DFT results

HSE predicts that S2Sc2Se in Immm has a theoretical direct band gap of 2.620 eV and a hole effective mass (harmonic mean over directions) of 0.340 m_0.